We ran GGA-PBEsol on Ba4Au3 (space group No. 166) and found that its bulk modulus B0 is 29 GPa.
We ran optB88-vdW on a neutral C interstitial in Ti5Ru6Al (space group Immm) (24-atom cell, from the pure elements) (remark: doubtful: it includes the strain energy of another functional's geometry) and found that its defect formation energy is 2.15 eV.
When the (110) surface of YbBr2 (space group Pnnm) (9.3 Å film) is calculated with GGA-PBEsol (remark: doubtful: two programs disagree under PBEsol; 4f levels left out), the calculated energy band gap is 4.30 eV.
When the (100) surface of InAlS2 (space group C2) (15.0 Å film) is calculated with HSEsol, the calculated energy band gap is 1.68 eV.
We ran HSE06 on La2Co3NiSi4 (space group No. 21) and found that its density of electronic states g(E) within roughly 0.4 eV on either side of the Fermi level is 0.365 states/eV per atom, its spin polarization near EF is 7.45 % and its highest spin magnetic moment among all atomic sites is 1.664 μB.
We ran r2SCAN+D3(BJ)-ATM on titanium replacing lanthanum in La2Sn2O7 pyrochlore (1 out of 8) and found that its substitutional energy is 2.82 eV.
When copper replacing silicon in sinoite (Si2N2O) (1 out of 16) is calculated with HSE06, the unit cell dimension a is 8.965 angstrom, the unit cell dimension b is 5.514 angstrom, the c is 4.873 angstrom, the average bond length at the dopant site (4 nearest neighbors) is 1.859 angstrom and the atomic volume change ΔΩ/Ω0 is 1.300 %.
When Mg4Pd6SnPb (space group C2/m) is calculated with GGA-PBEsol, the bulk modulus B0 is 114 GPa.
When gallium replacing zinc (10-fold site) in LuZn12 (space group No. 12) (1 out of 24) is calculated with N12, the density of electronic states g(E) within roughly 0.4 eV on either side of the Fermi level is 0.215 states/eV per atom.
When MgS (space group No. 216) is calculated with r²SCAN, the GH is 21.22 GPa, the Hill Young's modulus EH is 56.93 GPa, the elastic tensor component C11 is 75.15 GPa, the elastic tensor component C12 is 52.27 GPa, the elastic tensor component C44 is 32.05 GPa and the νH is 0.342.
We ran LDA on a (100) slab of CsCl2 (space group No. 139) (d_slab = 9.4 Å) and found that its calculated energy band gap is 2.07 eV.
We ran LDA on Fe2Te (space group P-3m1) and found that its M_orb for the most magnetic atomic species is 0.032 μB and its νH is 0.291.
We ran r²SCAN on silicon replacing aluminum in TiTa2AlC2 (space group No. 194) (1 out of 8) and found that its density of electronic states g(E) within roughly 0.4 eV on either side of the Fermi level is 0.271 states/eV per atom.
When a (001) slab of FrVTe2 (space group No. 15) (d_slab = 5.6 Å) is calculated with HSE06, the VBM depth below vacuum is 5.16 eV.
We ran vdW-DF-cx on HfSn3S3Se5 (space group P3m1) and found that its calculated width of the largest electronic gap close to EF is 0.460 eV and its calculated energy of the lowest unoccupied state relative to the highest occupied state is 0.460 eV.
We ran r2SCAN-L on a neutral silicon-on-tungsten antisite defect in NbWSiC3 (space group No. 156) (supercell of 24 atoms) and found that its density of electronic states g(E) within roughly 0.4 eV on either side of the Fermi level is 0.352 states/eV per atom.
We ran HSE06 on selenium replacing phosphorus in Y8ZnP3Te4 (space group No. 166) (1 out of 6) and found that its density of electronic states g(E) within roughly 0.4 eV on either side of the Fermi level is 0.337 states/eV per atom.
We ran HSE06 on a thin film exposing the (010) face of Hf2Co2Zn (thickness: approx. 10 Å, indexing: ordered cell, substitution: Fe for outermost Co) and found that its net spin moment is 0.40 Bohr magnetons per atom.
We ran r2SCAN+D4 on bromine replacing fluorine (next to 1 Ga) in MgAg2GaF7 weberite (1 out of 28) and found that its substitutional energy is 2.10 eV.
When ordered Al0.75Ga0.25Sb (space group No. 215) is calculated with PET-MAD-S 1.6 (machine-learned potential), the average volume per atom is 29.4 Å³/atom.
When a (001) slab of La2CrO6 (space group No. 15) (d_slab = 16.0 Å) is calculated with HSE06, the VBM depth below vacuum is 5.94 eV.
We ran HSE06 on VW (space group Fd-3m) and found that its density of electronic states g(E) within roughly 0.4 eV on either side of the Fermi level is 0.801 states/eV per atom.
We ran LDA on Li4SnPbS4Se2 (space group No. 8) (remark: doubtful: it includes the strain energy of another functional's geometry) and found that its Li2SnS2Se–Li2PbS2Se mixing energy (Cmc21 endmembers as reference) is -0.221 meV per atom.
We ran GGA-PBEsol on carbon replacing nitrogen (next to 4 Sc and 2 Y) in Y2Sc3InN6 (space group No. 10) (1 out of 12) and found that its calculated energy of the lowest unoccupied state relative to the highest occupied state is 0.000 eV.
We ran r²SCAN on Hf2Nb2C3 (space group No. 2) and found that its calculated energy band gap is 0.00 eV.
We ran HSE06 on the (010) surface of SrSbS2I (space group P21/m) (15.7 Å film) and found that its calculated energy band gap is 2.48 eV.
When germanium replacing aluminum (site 2 of 3) in Ba7Al10 (space group No. 166) (1 out of 20) is calculated with PET-OMAD-S (machine-learned potential), the substitutional energy is -0.81 eV.
We ran r2SCAN+SOC on neutral nitrogen at an interstitial site in ZrTi3V2Si6 (space group No. 6) (24-atom supercell, referenced to the pure elements) (remark: doubtful: it includes the strain energy of another functional's geometry) and found that its defect formation energy is -0.94 eV.
When Pd substituting for Au in Au2In (space group I4/mmm) (1 in 18) is calculated with SevenNet-0 (machine-learned potential), the substitutional energy is -0.57 eV.
When MgCd2Zn2Se5 (space group No. 160) is calculated with GGA-PBEsol, the E_f is -0.72 eV/atom.
We ran GGA-PBEsol on LaIrAuAl5 (space group Imm2) and found that its average volume per atom is 18.6 Å³/atom.
We ran GGA-PBEsol on the (100) surface of RbSr2BiO5 (space group Immm) (8.5 Å film) and found that its VBM depth below vacuum is 4.22 eV.